DFT results

Rh2CdHg3 in Cmmm, +3% uniaxial strain along [010], other dimensions held by DFT (r2SCAN) => lowest Γ-point phonon frequency excluding acoustic modes (imaginary reported as negative) 43.90 cm⁻¹